First-principles data

The reaction O-Al(OiPr)2* + H2O → O-Al(OH)(OiPr)* + iPrOH (co-reactant's ligand exchange; following O-H* + Al(OiPr)3 → O-Al(OiPr)2* + iPrOH; the grafted Al is bonded to one O and one OH of the surface) on hydroxylated α-cristobalite SiO₂(101) (single silanols, 4.9 OH/nm²) (1.63 nm² supercell) was studied in transition-state theory on HSE06-D3(BJ)//r²SCAN+rVV10 with a ωB97M-V cluster correction (remark: r2SCAN+rVV10 missed its lab check on barriers; the products lie above the transition state), where its log10 k for the surface reaction of the adsorbed reactant (k in s⁻¹, 100 °C) equals 8.5, its log10 k for the surface reaction of the adsorbed reactant (k in s⁻¹, 200 °C) equals 9.4, its log10 k for the surface reaction of the adsorbed reactant (k in s⁻¹, 300 °C) equals 9.9 and its log10 k for the surface reaction of the adsorbed reactant (k in s⁻¹, 400 °C) equals 10.3.